Simulation summary

We ran DFT (r2SCAN) on Mg2HgSeTe2 [Cm] (remark: without LO-TO splitting) and found that its ω_max(Γ) is 277 cm^-1.